Computed values

Ba2MnO3 (#164), under an applied pressure of 4 GPa by HSE06 (remark: doubtful: two programs disagree under PBEsol) => lattice constant a 3.593 Å